Calculated properties

| compound | space group | functional | computed smallest vertical QP gap minus fundamental QP gap (G₀W₀ without e–h interaction) [eV] |
|---|---|---|---|
| orthorhombic WRb2O4 | Fddd, orthorhombic | G0W0 from r2SCAN | 0.07 |
| KAlMo2O8 | P-3m1 | G0W0 from r2SCAN | 0.00 |
| cubic ordered K0.5Li0.5Br | Fd-3m, cubic | G0W0 from r2SCAN | 0.00 |
| BiAgCs2Cl6 double perovskite | - | G0W0 from r2SCAN | 1.11 |
| trigonal Mg3Si2Te6 | P-31c, trigonal | G0W0 from r2SCAN | 0.04 |
| trigonal RhMgKF6 | P312, trigonal | G0W0 from r2SCAN | 0.02 |
| elpasolite InNaCs2Cl6 | - | G0W0 from r2SCAN | 0.00 |
| hexagonal SrNaP | P-62m, hexagonal | G0W0 from r2SCAN | 0.00 |